First-principles data

DFT (LDA) predicts that an Al-for-Hg substitution (3-fold site) in Sn₂Hg₃Cs₂S₈ in P1̄, no. 2 (1 out of 6) has a theoretical maximum bandgap in the neighbourhood of the Fermi energy of 1.348 eV and a theoretical energy of the lowest unoccupied state relative to the highest occupied state of 0.000 eV.
hybrid DFT (HSE06) gives Ag₂KCs₃Sb₂ in Pm, no. 6 an avg. distance from Sb to its 2 NNs of 2.708 angstrom.
DFT (LDA) predicts that a neutral Hf-site vacancy in Pd₆HfSc in P6₃/mmc, no. 194 (supercell of 32 atoms) has a DOS near EF (about ±0.4 eV) of 0.666 states/eV per atom.
DFT (r2SCAN) predicts that the (110) surface of Pd₂ZrHf₃ in P4mm, no. 99 (9.3 Å thick film) has a theoretical Eg of 0.00 eV.
DFT (PBEsol) gives the (100) surface of AlZnLa in C2/m, no. 12 (7.6 Å thick film) a DOS near EF (about ±0.2 eV) of 0.872 states/eV per atom.
DFT (PBEsol) predicts that AuMn₂N in R3̄m, no. 166 has a DOS near EF (about ±0.4 eV) of 0.601 states/eV per atom, a spin polarization near EF of -38.75 % and a maximum local spin moment of 2.098 Bohr magnetons.
DFT (r2SCAN) gives substitutional Pb (8-fold site) in indium (In) in P6₃/m, no. 176 (1 out of 24) (remark: doubtful: the cells may differ in a second way, such as a distortion that only some of them made, so their differences needn't come from the stated change) a lattice parameter a of 9.111 angstrom, a c lattice constant of 4.734 angstrom and a per-atom volume change ΔV/V0 of 0.520 %.
DFT (r2SCAN) gives the (110) surface of PdSc₂Mg₂ in I4/mmm, no. 139 (9.2 Å thick film) an average nearest-neighbor distance of 2.842 angstrom, a film thickness measured between the outermost atomic centers of 6.971 angstrom and a minimum atomic pair distance r_min of 2.644 angstrom.
DFT (PBEsol) predicts that a neutral Mn-site vacancy in cubic rubidium manganese trichloride (supercell of 40 atoms) has a mean outward displacement of first-shell atoms from the defect site of 0.211 angstrom and a maximum host-atom displacement of 0.211 angstrom.
hybrid DFT (HSE06) gives a neutral Ba vacancy (site 2 of 2) in Ba3ScPb2O9 in P-3m1 (30-atom cell, from the pure elements) (remark: doubtful: it includes the strain energy of another functional's geometry) a defect formation enthalpy ΔHf of 11.17 eV.
rev-vdW-DF2 predicts that Ca3Hg2As2P2 in Cm has a DOS near EF (about ±0.4 eV) of 0.116 states/eV per atom.
DFT (r2SCAN) gives a neutral Ni-site vacancy (site 4 of 4) in Ni₄MoTiSi₉ in Cm, no. 8 (supercell of 45 atoms) a DOS near EF (about ±0.4 eV) of 0.388 states/eV per atom.
DFT (PBEsol) gives chalcopyrite SnMgSb₂ a formation energy of -0.10 eV/atom.
Measurements on AgF (Fm-3m) find a = 4.92 Å (rocksalt, 298 K) and a density of 7.076 g/cm³ (293 K). DFT (PBEsol) predicts that rock-salt silver fluoride in Fm3̄m, no. 225 has a lattice parameter a of 4.889 angstrom, a mass density of 7.213 g/cm3, an average nearest-neighbor distance of 2.444 angstrom and a minimum atomic pair distance r_min of 2.444 angstrom.
hybrid DFT (HSE06) predicts that InCdAgS₃ in Cm, no. 8 has a formation energy of -0.62 eV/atom.
hybrid DFT (HSE06) predicts that a film with its surfaces parallel to the (110) planes of AgAu₈Pd₂ (around 8 Å in thickness, indices relative to the ordered structure's axes, outermost Au exchanged for Cu) has a theoretical Eg of 0.00 eV.
DFT (PBEsol) gives InCa₄Sb in P4/mmm, no. 123 a theoretical Eg of 0.00 eV.
DFT (PBEsol) gives a Ge-for-As substitution in SnAu₂Ba₂As in P6̄m2, no. 187 (1 out of 4) a DOS near EF (about ±0.4 eV) of 0.558 states/eV per atom.
DFT (r2SCAN) predicts that a Pb-for-Ru substitution (site 2 of 2) in nine-layer rhombohedral barium ruthenate (1 out of 6) has a lattice parameter a of 5.785 angstrom, a c lattice constant of 23.18 angstrom, a mean dopant-site bond length (CN = 6) of 2.456 angstrom and a per-atom volume change ΔV/V0 of 8.791 %.
PET-OMAD-S (machine-learned potential) predicts that P substituting for Sn (site 5 of 5) in Sn5Ge3Si4 in Pm (1 in 10) has a substitution energy of 0.04 eV.
DFT (PBEsol) gives K₂SCl₆ in Fm3̄m, no. 225 an orientationally averaged effective hole mass (harmonic average) of 1.849 m₀, a G_VRH of 8.85 GPa, an isotropic Young's modulus in the Voigt–Reuss–Hill (VRH) scheme of 22.47 GPa, an elastic tensor component C11 of 24.88 GPa, an elastic tensor component C12 of 11.85 GPa and an elastic tensor component C44 of 10.87 GPa.
PBEsol+DMFT gives a P-for-S substitution (next to 1 Mg and 3 Mn) in Mn₃CrMg₂S₈ in R3̄m, no. 166 (1 out of 16) a largest long-lived d-shell local moment in the paramagnetic state of 4.001 Bohr magnetons and a largest instantaneous d-shell magnetic moment of 4.117 Bohr magnetons.
SevenNet-0 (machine-learned potential) predicts that the (100) surface of Ag₇Pd₅ in C2/m, no. 12 (19.3 Å thick film) has an E_surf of 1.19 J m⁻².
DFT (PBEsol) gives GaIrTiCa in F4̄3m, no. 216 (remark: doubtful) an orientationally averaged effective hole mass (harmonic average) of 1.040 m₀.